Li2CrOF5 [Cm] (on the lattice of Li2MoOF5) was studied in DFT-r2SCAN, where its lowest optical phonon at the zone centre (negative if imaginary) equals 148.5 cm⁻¹.

Within EV93, Sc6AlN7 [R-3] is found to have a hole mass (harmonic mean over directions) of 0.385 m_e.

Al4PAs2Sb [R3m] was studied in HSE12s, where its theoretical smallest direct gap equals 1.344 eV.

Within DFT-HSE06, cubic Pt3Al ((110) in-plane biaxial strain of +1.6%, no out-of-plane cell relaxation) (remark: without LO-TO splitting) is found to have a highest zone-center phonon of 201 cm⁻¹.